Simulation summary

r2SCAN predicts that C4 Si3 Ti1 (P3m1, #156) has a calculated VBM–CBM gap of 1.4 eV.
PET-OMAD-S (machine-learned potential) gives C8 Si7 Sn1 (R3m, #160) (remark: without LO-TO splitting) a maximum zone-center phonon frequency (no LO-TO splitting) of 902 cm-1.
PBE predicts that titanium tin sulfide (TiSnS$_4$) (Cmmm, #65) has an atomic volume of 22 A^3/atom.
AM05 gives cobalt palladium silicide (Co$_2$Pd$_3$Si$_{10}$) (I4/mmm, #139) (-0.8% equibiaxial strain in (001)) a DOS within ~0.4 eV of E$_F$ of 0.270 states/eV per atom.